Computed values

We ran r2SCAN+SOC on the (010) surface of CaMg2Rh in Pnma (thickness t = 11.7 Å) (remark: doubtful: it includes the strain energy of another functional's geometry) and found that its surface energy per unit area is 0.87 J/m². When the (11-20) surface of CdInSbSe in R3m (11.2 Å film) is calculated with HSEsol, the calculated Eg is 1.40 eV. When a neutral O vacancy (site 1 of 2) in KCr4O8 in I4/m (26-atom cell, from the pure elements) is calculated with SOGGA (remark: doubtful: it includes the strain energy of another functional's geometry), the E_f is 4.28 eV. We ran HSE06 hybrid DFT on neutral antisite In on the Hf sublattice in HfInIr2 in I4/mmm (32-atom supercell, referenced to the pure elements) (remark: doubtful: it includes the strain energy of another functional's geometry) and found that its E_f is 2.55 eV. When the (10-10) surface of NbCrP in P-62m (5.5 Å film) is calculated with MACE-MPA-0 (machine-learned potential), the surface energy per unit area is 2.16 J/m². When MoO6Sc3 in R-3 is calculated with r2SCAN+D3(BJ)-ATM, the calculated width of the largest electronic gap close to EF is 1.546 eV and the calculated energy gap between occupied and unoccupied states is 1.546 eV. We ran DFT (PBEsol) on Fe4Co3PtNi2 in P4mm and found that its wavenumber of the lowest-lying optical phonon at the Brillouin zone centre (negative if imaginary) is 77.15 cm^-1. When the (110) surface of Mg4Sr in I4/m (thickness t = 20.3 Å) is calculated with rev-vdW-DF2, the density of states within about 0.2 eV of the Fermi energy is 0.595 states/eV per atom.